First-principles data

YRu2Si2 [Fmmm] was studied in HISS, where its average volume per atom equals 16 Å³/atom.
Within PET-MAD-S 1.6 (machine-learned potential), LaY3Pd4O10 [Pm] (+2.4% biaxial strain in the (001) plane) is found to have an average volume per atom of 13 Å³/atom.